With r2SCAN meta-GGA, we obtain for Ag5Ni3 [P2/m] a DOS near EF (about ±0.2 eV) of 0.682 states/eV per atom, a Voigt–Reuss–Hill shear modulus of 37.27 GPa, a modulus of elasticity (Hill average) of 102.2 GPa, a VRH Poisson's ratio of 0.371, a longitudinal wave speed cL in a polycrystal of 4.236 km s⁻¹ and a polycrystalline shear wave velocity of 1.917 km s⁻¹. Calculations on Al2Ga4SbPAs4 [Cm] with r2SCAN+rVV10 yield an enthalpy of formation of -0.4 eV/atom. With HSE06 hybrid DFT, we obtain for IrNi6Au [P4/mmm] a DOS near EF (about ±0.2 eV) of 0.315 states/eV per atom, a spin polarization near the Fermi level of -35.99 % and a highest spin magnetic moment among all atomic sites of 1.073 μ_B. Calculations on TaF4 [I4/mmm] with HISS+SOC yield a DOS near EF (about ±0.2 eV) of 0.252 states/eV per atom. With vdW-DF-C09, we obtain for IrNi3 [C2/m] a mean atomic volume of 11 Å³/atom. Calculations on GaInO3 [R3m] with SCAN yield an enthalpy of formation of -1.6 eV/atom. With DFT (PBEsol), we obtain for RhNi2Pt2 [C2/m] a mean atomic volume of 13 Å³/atom. With SevenNet-0 (machine-learned potential), we obtain for Ba4YBiO8 [Cmmm] a mean atomic volume of 19 Å³/atom. Calculations on Y5ScSb6 [C2/m] ((001) in-plane biaxial strain of +1.5%) with DFT (PBEsol) yield a DOS near EF (about ±0.4 eV) of 0.180 states/eV per atom, a total energy per atom referenced to zero strain of 3.345 meV atom⁻¹ and an average in-plane stress (σxx + σyy)/2 (tensile > 0) of 1.297 GPa. With DFT (PBEsol), we obtain for In4NPAs2 [P3m1] (at 4 GPa) a DOS near EF (about ±0.2 eV) of 0.103 states/eV per atom. With r2SCAN meta-GGA, we obtain for MgBeCd2Te4 [P3m1] a mean atomic volume of 32 Å³/atom. With DFT-LDA, we obtain for Sc2RuNi [P4/mmm] an enthalpy of formation of -0.6 eV/atom.